- AgAlTe2 [I-42d], face: (1 0 2): a search for surface states (r²SCAN+rVV10) calculated part of the gap that surface states fill 0.31 eV, calculated reach of filled surface states into the gap 0.05 eV, calculated reach of empty surface states into the gap 0.26 eV
- ZnIn2SnO6 [R3], face: (1 0 0): a search for surface states (r²SCAN) calculated part of the gap that surface states fill 0.59 eV, calculated reach of filled surface states into the gap 0.45 eV, calculated reach of empty surface states into the gap 0.14 eV
- ThPtSn [F-43m], face: (1 1 1): a search for surface states (r²SCAN) calculated part of the gap that surface states fill 0.57 eV, calculated reach of filled surface states into the gap 0.22 eV, calculated reach of empty surface states into the gap 0.35 eV
- CdZn2Se3 [Cc], face: (0 1 0), atoms: as cut: a search for surface states (r²SCAN+rVV10) calculated part of the gap that surface states fill 0.16 eV, calculated reach of filled surface states into the gap 0.00 eV, calculated reach of empty surface states into the gap 0.16 eV
- antiperovskite Mg3SbN, face: (1 1 0), atoms: as cut: a search for surface states (r²SCAN) calculated part of the gap that surface states fill 1.23 eV
- Mg2ZnO3 [Immm]: a search for surface states (r²SCAN) (remark: may differ on a face or cut of like energy) calculated part of the gap that surface states fill 0.53 eV, calculated reach of filled surface states into the gap 0.06 eV, calculated reach of empty surface states into the gap 0.48 eV
- Sr2ZnMoO6 [P21/c]: a search for surface states (r²SCAN) (remark: may differ on a face or cut of like energy) calculated part of the gap that surface states fill 0.41 eV, calculated reach of filled surface states into the gap 0.41 eV, calculated reach of empty surface states into the gap 0.00 eV
- TlTeS [P21/c]: a search for surface states (r²SCAN+rVV10) (remark: may differ on a face or cut of like energy; a narrow gap among heavy atoms, without spin-orbit coupling) calculated part of the gap that surface states fill 0.00 eV, calculated reach of filled surface states into the gap 0.00 eV, calculated reach of empty surface states into the gap 0.00 eV
- ordered Sc0.5In0.5N [Pmc21], face: (1 1 0): a search for surface states (r²SCAN) calculated part of the gap that surface states fill 0.58 eV, calculated reach of filled surface states into the gap 0.32 eV, calculated reach of empty surface states into the gap 0.26 eV
- ordered In0.25Ga0.75N [Cm], face: (0 1 0): a search for surface states (r²SCAN+rVV10) calculated part of the gap that surface states fill 0.04 eV, calculated reach of filled surface states into the gap 0.00 eV, calculated reach of empty surface states into the gap 0.04 eV
- AgAl3As2Te2 [P-4m2], face: (1 1 4): a search for surface states (r²SCAN) calculated part of the gap that surface states fill 0.34 eV, calculated reach of filled surface states into the gap 0.00 eV, calculated reach of empty surface states into the gap 0.34 eV
- Ca2P2Se6 [P21/c], face: (1 0 0): a search for surface states (r²SCAN+rVV10) calculated part of the gap that surface states fill 0.12 eV, calculated reach of filled surface states into the gap 0.10 eV, calculated reach of empty surface states into the gap 0.02 eV